compound  system  theory  remark  result
initially bare Si(100), with buckled dimers (p(2×2)), after adsorbing 3.4 N per nm²  1.18 nm² cell  r²SCAN+rVV10  a rebuilt layer, which a real surface needn't reach  average Bader charge of added N bonded to 3 Si, at least one of which lies more than 0.6 Å above it -2.35 e; average d(N–Si) (added N bound to 3 Si, one or more of which sit over 0.6 Å above it) 1.759 Å
initially bare ZrN(100), after adsorbing 1.2 O per nm²  0.84 nm² cell  r²SCAN+rVV10  a rebuilt layer, which a real surface needn't reach  mean net atomic charge (Bader) of added O with 1 Zr neighbors -1.13 e; mean O-Zr bond length for added O bonded to 1 Zr 1.781 Å